DFT results

Compound & Case & Functional & Remark & Result \\
\hline
hydroxylated m-HfO$_{2}$($\bar{1}$11) (2.3 terminal OH/nm², 2.3 bridging OH/nm²) & tricarbonyl(trimethylenemethane)ruthenium adsorbed, simulation cell cross-section 1.31 nm² & transition-state theory on optB88-vdW//r2SCAN+rVV10 & not checked against measurements & Arrhenius parameter E$_{a}$ of molecular desorption at 250 °C 0.79 eV; log10 of the first-order rate constant for molecular desorption in s⁻¹ at 150 °C 8.4; log10 of the first-order rate constant for molecular desorption in s⁻¹ at 250 °C 10.2; log10 of the first-order rate constant for molecular desorption in s⁻¹ at 350 °C 11.4; log10 of the first-order rate constant for molecular desorption in s⁻¹ at 450 °C 12.2 \\
clean TiN(100) surface & tricarbonyl(trimethylenemethane)ruthenium adsorbed on a full inhibitor layer of phenol (bound by phenol → C6H5O* + ½ H2; 5.6 per nm²), simulation cell cross-section 1.78 nm² & rev-vdW-DF2//r2SCAN+rVV10 & not checked against measurements & non-dissociative adsorption energy (negative if bound) -0.36 eV \\
W (110), bare & MoOF4 adsorbed on a full inhibitor layer of aniline (bound by aniline → C6H6N* + ½ H2; 2.7 per nm²), less one molecule per cell,, simulation cell cross-section 1.48 nm² & transition-state theory on optB88-vdW//r2SCAN+rVV10 & not checked against measurements; with estimated vibrations & Arrhenius parameter E$_{a}$ of molecular desorption at 400 °C 3.92 eV; log10 of the first-order rate constant for molecular desorption in s⁻¹ at 250 °C -19.3; log10 of the first-order rate constant for molecular desorption in s⁻¹ at 400 °C -10.9; log10 of the first-order rate constant for molecular desorption in s⁻¹ at 550 °C -5.5 \\
bare Co(0001) versus amorphous SiO2 with 4.1 OH per nm² & initial uptake of dichlorobis(cyclopentadienyl)hafnium with no inhibitor, precursor at 10 Pa & transition-state theory on optB88-vdW//r2SCAN+rVV10 (no better than guessing on published processes) & r2SCAN+rVV10 missed its lab check on sticking probabilities; first steps on ideal surfaces, not a film's selectivity; one patch of a glass that a learned potential made; the reference surface relaxed to a lower form; the slab has a lower form; this approach missed its lab check on selectivity; uptake on Co(0001) may be too high; uptake on SiO2 may be too low & log10 of the ratio of the uptake rate on Co(0001) to that on SiO$_{2}$ at 250 °C 2.2; log10 of the ratio of the uptake rate on Co(0001) to that on SiO$_{2}$ at 350 °C 2.8 \\
a-SiO$_{2}$ with an OH site density of 4.1 sites/nm² & dicarbonyl(methylcyclopentadienyl)(nitrosyl)molybdenum adsorbed on a full inhibitor layer of bis(dimethylamino)dimethylsilane (bound by SiMe2(NMe2)2 + H* → SiC4H12N* + C2H7N; 2.1 per nm²), A = 1.45 nm², P = 10 Pa & transition-state theory on optB88-vdW//r2SCAN+rVV10 & not checked against measurements; one patch of a glass that a learned potential made; the slab has a lower form; with estimated vibrations & log₁₀ of the equilibrium fractional surface coverage of the undissociated molecule at 250 °C, reactions excluded -5.1 \\
a-Al$_{2}$O$_{3}$ with an OH site density of 7.2 sites/nm² & reaction O-H* + Ru(acac)2(CO)2 → O-Ru(acac)(CO)2* + Hacac (Ru(acac)2(CO)2 = bis(acetylacetonato)dicarbonylruthenium), simulation cell cross-section 2.22 nm² & ωB97M-V//r2SCAN+rVV10 & r2SCAN+rVV10 missed its lab check on barriers; one patch of a glass that a learned potential made; the slab has a lower form & reaction barrier from the adsorbed state 1.80 eV; saddle-point energy relative to the isolated reactants 0.24 eV \\
amorphous MoO3 with 4.1 OH per nm² (a model of molybdenum's native oxide) & bis(ethylcyclopentadienyl)ruthenium adsorbed on a full inhibitor layer of butylphosphonic acid (bound by BuPO3H2 + OH* → PC4H10O3* + H2O; 3.4 per nm²), 1.46 nm² cell, gas at 10 Pa & transition-state theory on r2SCAN+rVV10 & not checked against measurements; one patch of a glass that a learned potential made; with estimated vibrations & log₁₀ of the equilibrium fractional surface coverage of the undissociated molecule at 250 °C, reactions excluded -8.9 \\
wurtzite CoO(0001) with 5.7 bridging OH per nm² (a model of native cobalt oxide) & reaction O-H* + Ru(EtCp)2 → O-Ru(EtCp)* + EtCpH (Ru(EtCp)2 = bis(ethylcyclopentadienyl)ruthenium) at a full inhibitor layer of (dimethylamino)trimethylsilane (bound by SiMe3(NMe2) + H* → SiC3H9* + C2H7N; 2.8 per nm²), less one molecule per cell,, simulation cell cross-section 1.40 nm² & r2SCAN+rVV10 & - & H–C distance between the reacting atoms in the transition state 1.39 Å; Ru–O distance between the reacting atoms in the transition state 2.30 Å; O–H distance between the reacting atoms in the transition state 1.24 Å; reacting Ru-C distance at the transition state, shortest of 5 2.36 Å; d(Ru–C)_TS, longest of 5 reacting pairs 3.56 Å \\
β-Si$_{3}$N$_{4}$(0001) with 6.0 Si-H/nm² and 6.0 NH/nm² & reaction Si-H* + MoF6 → Si-F* + MoHF5, simulation cell cross-section 1.50 nm² & rev-vdW-DF2//r2SCAN+rVV10 & not checked against measurements & reaction energy to the adsorbed products, relative to the separated reactants -0.52 eV; ΔE$_{rxn}$ (separated reactants → separated products) -0.19 eV; gaseous product desorption energy 0.33 eV \\
Ir (111), bare & reaction HfCp(NMe2)3 → C11H22HfN3* + H* (by C-H scission; HfCp(NMe2)3 = (cyclopentadienyl)tris(dimethylamido)hafnium), simulation cell cross-section 1.02 nm² & r2SCAN+rVV10 & this method missed its lab check on barriers; crowded by its periodic images & saddle-point energy relative to the isolated reactants -2.88 eV \\
Si$_{0.5}$Ge$_{0.5}$(100) surface with each dimer's Si bearing OH and its Ge bearing H, on alternate sides of the dimer row & reaction Ru(EtCp)2 → Ru(EtCp)* + EtCp* (with further changes of bonds, opening one of the surface's Si-Ge bonds; Ru(EtCp)2 = bis(ethylcyclopentadienyl)ruthenium), A = 1.22 nm², P = 10 Pa & transition-state theory on r2SCAN+rVV10 & this method missed its lab check on sticking probabilities; a higher saddle may lie on the way; one random arrangement of the alloy; with estimated vibrations & log10 of the attempt frequency for reaction from the adsorbed state in s⁻¹ at 250 °C 12.7; log10 of the rate constant from the adsorbed state in s⁻¹ at 250 °C -20.6 \\
clean TiC(100) surface & reaction RuO4 → RuO2* + O* + O*, simulation cell cross-section 1.21 nm² & RPBE//r2SCAN+rVV10 & not checked against measurements; the path was followed in a higher electronic state & reaction energy to the adsorbed products, relative to the separated reactants -3.31 eV \\
bare β-Mo2N(001) & reaction SiMe3(NMe2) → C5H14NSi* + H* (by C-H scission, on the surface's metal atoms; SiMe3(NMe2) = (dimethylamino)trimethylsilane), A = 1.44 nm², P = 10 Pa & transition-state theory on r2SCAN+rVV10 & this method missed its lab check on sticking probabilities; r2SCAN+rVV10's magnetism here may be an artefact; the slab has a lower form & Arrhenius activation energy referenced to the adsorbed state at 250 °C 0.46 eV; log10 of the attempt frequency for reaction from the adsorbed state in s⁻¹ at 250 °C 12.3; log10 of the rate constant from the adsorbed state in s⁻¹ at 250 °C 7.9; common logarithm of the rate coefficient for the reverse process (per second) at 250 °C 2.7; log10 of the reactive sticking probability at 250 °C 0.0 \\
Cu (111), bare & Co(CO)3(NO) adsorbed on a full inhibitor layer of butanethiol (bound by BuSH → C4H9S* + ½ H2; 6.1 per nm²), simulation cell cross-section 1.48 nm² & optB88-vdW//r2SCAN+rVV10 & not checked against measurements & non-dissociative adsorption energy (negative if bound) -0.44 eV \\
Si(100)-(2×1), with one H on each dimer atom, carrying the product of Ru(dmbd)(CO)3 → Ru(dmbd)(CO)2* + CO & H2 adsorbed, simulation cell cross-section 1.18 nm² & transition-state theory on optB88-vdW//r2SCAN+rVV10 & not checked against measurements & Arrhenius parameter E$_{a}$ of molecular desorption at 250 °C 0.01 eV; log10 of the first-order rate constant for molecular desorption in s⁻¹ at 150 °C 12.5; log10 of the first-order rate constant for molecular desorption in s⁻¹ at 250 °C 12.5; log10 of the first-order rate constant for molecular desorption in s⁻¹ at 350 °C 12.5; log10 of the first-order rate constant for molecular desorption in s⁻¹ at 450 °C 12.5 \\
bare C54-phase TiSi$_{2}$(001) & reaction HfCp(OMe)3 → Hf(OMe)3* + C5H5* (HfCp(OMe)3 = (cyclopentadienyl)trimethoxohafnium), simulation cell cross-section 1.57 nm² & r2SCAN+rVV10 & this method missed its lab check on barriers; a higher saddle may lie on the way; the saddle may be that of another motion; the slab has a lower form & reaction barrier from the adsorbed state 0.69 eV; saddle-point energy relative to the isolated reactants -2.85 eV \\
Ru (0001), bare & reaction Ru(EtCp)2 → C14H17Ru* + H* (by C-H scission; Ru(EtCp)2 = bis(ethylcyclopentadienyl)ruthenium) at a full inhibitor layer of 1-hexene (bound by BuCHCH2 → C6H11* + ½ H2; 4.4 per nm²), less one molecule per cell,, A = 1.57 nm², P = 10 Pa & transition-state theory on optB88-vdW//r2SCAN+rVV10 & not checked against measurements; an unconfirmed saddle; with estimated vibrations & Arrhenius activation energy referenced to the adsorbed state at 250 °C 0.58 eV; log10 of the rate constant from the adsorbed state in s⁻¹ at 250 °C 7.3; common logarithm of the rate coefficient for the reverse process (per second) at 250 °C 8.0; log10 of the reactive sticking probability at 250 °C -0.2 \\
bare Rh(111) & HfCl4 adsorbed on a full inhibitor layer of butanethiol (bound by BuSH → C4H9S* + ½ H2; 7.0 per nm²), 0.99 nm² cell & rev-vdW-DF2//r2SCAN+rVV10 & not checked against measurements; its electronic state is in doubt; r2SCAN+rVV10's magnetism here may be an artefact & non-dissociative adsorption energy (negative if bound) -0.22 eV \\
4H-SiC(0001) surface with each outermost Si atom capped by a single H & reaction Si-H* + MoF6 → Si-F* + MoHF5, A = 0.98 nm², P = 10 Pa & transition-state theory on r2SCAN+rVV10 & this method missed its lab check on sticking probabilities; on the hexagonally stacked one of this polytype's two terraces & common logarithm of the rate coefficient for the reverse process (per second) at 250 °C -2.3; log10 of the reactive sticking probability at 250 °C -15.0 \\
Cu2O(100) with 5.6 bridging OH per nm² (a model of copper's native oxide), carrying the product of Mo(cht)(CO)3 → Mo(cht)(CO)2* + CO & reaction Mo(cht)(CO)2* + H2 → MoH(CO)2(cht·H)*, 1.43 nm² cell, gas at 10 Pa & transition-state theory on HSE06-D3(BJ)//r2SCAN+rVV10 & not checked against measurements; the reference surface relaxed to a lower form; with estimated vibrations & log10 of the rate constant from the adsorbed state in s⁻¹ at 250 °C 1.0 \\
hydroxylated monoclinic ZrO$_{2}$($\bar{1}$11) (4.5 bridging OH per nm²) bearing the product of O-H* + MoOF$_{4}$ → O-MoOF$_{3}$* + HF & reaction MoOF3* + H2 → MoHOF2* + HF, A = 1.33 nm², P = 10 Pa & transition-state theory on HSE06-D3(BJ)//r2SCAN+rVV10 & not checked against measurements; the saddle may be that of another motion & common logarithm of the rate coefficient for the reverse process (per second) at 250 °C 10.9; log10 of the reactive sticking probability at 250 °C -13.0 \\
a-WO$_{3}$ surface (4.1 OH nm⁻²) representing the native oxide of tungsten & reaction MoCl5 → MoCl4* + Cl* at a full inhibitor layer of 3-hexyne (bound by hexyne + H* → C6H11*; 2.7 per nm²), less one molecule per cell,, simulation cell cross-section 1.46 nm² & r2SCAN+rVV10 & one patch of a glass that a learned potential made & Bader charge of the reacting W atom at the transition state 2.98 e; Bader charge of the reacting O atom at the transition state -0.95 e; Bader charge of the reacting Mo atom at the transition state 2.08 e; Bader charge of the reacting Cl atom at the transition state -0.46 e \\
Si$_{0.5}$Ge$_{0.5}$(100)-(2×1):H with one H bonded to each dimer atom versus amorphous SiO$_{2}$ with 4.1 OH per square nanometre & initial uptake of Si3H8 with no inhibitor, at 10 Pa precursor & transition-state theory on ωB97M-V//r2SCAN+rVV10 (no better than guessing on published processes) & r2SCAN+rVV10 missed its lab check on sticking probabilities; first steps on ideal surfaces, not a film's selectivity; one patch of a glass that a learned potential made; the slab has a lower form; this approach missed its lab check on selectivity & log₁₀ of the ratio of uptake rates, H-terminated SiGe to SiO$_{2}$, at 400 °C -2.5; log₁₀ of the ratio of uptake rates, H-terminated SiGe to SiO$_{2}$, at 500 °C -2.0; log₁₀ of the ratio of uptake rates, H-terminated SiGe to SiO$_{2}$, at 600 °C -2.1 \\
Mo (110), bare & reaction C5H14NSi* → CH2* + C4H12NSi* at a full inhibitor layer of (dimethylamino)trimethylsilane (bound by SiMe3(NMe2) → SiC5H14N* + ½ H2; 2.0 per nm²), simulation cell cross-section 1.54 nm² & optB88-vdW//r2SCAN+rVV10 & r2SCAN+rVV10 missed its lab check on layers' densities and losses & activation barrier 0.36 eV \\